Computed values

Compound  Symmetry  Theory  Result
FeNiPt2  P4/mmm  r²SCAN  site-projected magnetic moment of Fe 3.30 μ_B; site-projected magnetic moment of Ni 0.95 μ_B; site-projected magnetic moment of Pt 0.39 μ_B
Hf-Co-Ir-Ga compound Hf$_3$Co$_2$IrGa$_3$  P$\bar{6}$2m  r²SCAN  site-projected magnetic moment of Ir 0.20 μ_B
strontium vanadium sulfide Sr$_2$VS$_4$  Pnma  r²SCAN  site-projected magnetic moment of V 0.87 μ_B
CsNiGaF6  P312  r2SCAN+U  site-projected magnetic moment of Ni 1.75 μ_B